First-principles data

- PbNiO<sub>3</sub> (Pnma): DFT (r2SCAN) largest atomic magnetic moment 1.53 μB, magnetic polarization J 0.00 T, modulus of the electron spin polarization P(E<sub>F</sub>) 0.0 %, energy of the lowest non-ferromagnetic order relative to the ferromagnetic state -83 meV per magnetic atom
- ScCo4Pd (P-6m2): DFT (r2SCAN) largest atomic magnetic moment 1.97 μB, magnetic polarization J 0.93 T, modulus of the electron spin polarization P(E<sub>F</sub>) 69 %, energy of the lowest non-ferromagnetic order relative to the ferromagnetic state 65 meV per magnetic atom